Computed values

potassium hexafluorobismuthate (P42/mcm, tetragonal) by SevenNet-l3i5 (machine-learned potential) -> ΔE<sub>f</sub> -2.25 eV per atom